CaRbI3 (Cmcm)
functional: r2SCAN+rVV10
mean atomic volume: 40.9 Å³ per atom

Yb2NpO6 (P42/mnm)
functional: r2SCAN
mean atomic volume: 14.1 Å³ per atom

Pd3Te2 (Ibam)
functional: r2SCAN
mean atomic volume: 20.0 Å³ per atom

AgPdLa2Sb4 (P-4m2)
functional: r2SCAN+rVV10
mean atomic volume: 25.8 Å³ per atom

Pt2CoCs2Se4 (Fmmm)
functional: r2SCAN+rVV10
mean atomic volume: 28.1 Å³ per atom

Ga2AuAg2 (C2/c)
functional: r2SCAN
mean atomic volume: 17.6 Å³ per atom

C36H26N8 (P-1)
functional: r2SCAN+rVV10
mean atomic volume: 9.4 Å³ per atom

Au5Sr6As (Immm)
functional: r2SCAN
mean atomic volume: 27.7 Å³ per atom

Al4NbSc (F-43m)
functional: r2SCAN
mean atomic volume: 16.7 Å³ per atom

NiYAs2 (P4/nmm)
functional: r2SCAN
mean atomic volume: 18.3 Å³ per atom

Mn4TaSc (R3m)
functional: r2SCAN
mean atomic volume: 14.9 Å³ per atom

SnLa3S2 (Immm)
functional: r2SCAN+rVV10
mean atomic volume: 28.7 Å³ per atom

PuLiCs2Br6 (P-3m1)
functional: r2SCAN+U
mean atomic volume: 36.3 Å³ per atom

Cu4Y3Ge2Si2 (Immm)
functional: r2SCAN
mean atomic volume: 17.2 Å³ per atom

PdY3Se2 (Fddd)
functional: r2SCAN
mean atomic volume: 24.4 Å³ per atom

Be3Cs2S4 (Ibam)
functional: r2SCAN
mean atomic volume: 21.7 Å³ per atom

NiGa2Se4 (P1)
functional: r2SCAN
mean atomic volume: 23.8 Å³ per atom

OsBr5 (P-1)
functional: r2SCAN+rVV10
mean atomic volume: 28.4 Å³ per atom

In3Ag4Sr2 (Cmce)
functional: r2SCAN
mean atomic volume: 24.5 Å³ per atom

NiCo5Hf6 (Immm)
functional: r2SCAN
mean atomic volume: 15.9 Å³ per atom

Ru5VNb4 (P4/mmm)
functional: r2SCAN
mean atomic volume: 15.3 Å³ per atom

Ga2Pt8Nb (C2/m)
functional: r2SCAN
mean atomic volume: 15.3 Å³ per atom

AlPt2CaGe (P4/nmm)
functional: r2SCAN
mean atomic volume: 18.5 Å³ per atom

Sr4Ni (Pm-3m)
functional: r2SCAN
mean atomic volume: 43.5 Å³ per atom

Pt2NbTi5 (P-4m2)
functional: r2SCAN
mean atomic volume: 16.1 Å³ per atom

Co2TiY2 (Immm)
functional: r2SCAN
mean atomic volume: 19.3 Å³ per atom

Ra3Sb2S8 (P-3m1)
functional: r2SCAN+rVV10
mean atomic volume: 29.7 Å³ per atom

CrW3V2 (Cmmm)
functional: r2SCAN
mean atomic volume: 14.2 Å³ per atom

ZrCeLiN3 (P2_1/m)
functional: r2SCAN
mean atomic volume: 13.9 Å³ per atom

Bi4Au3AgBa2 (P-4m2)
functional: r2SCAN+rVV10
mean atomic volume: 28.6 Å³ per atom

FeTeSe (P2/m)
functional: r2SCAN
mean atomic volume: 23.0 Å³ per atom

Pd5YLaGe2 (P4/mmm)
functional: r2SCAN
mean atomic volume: 18.4 Å³ per atom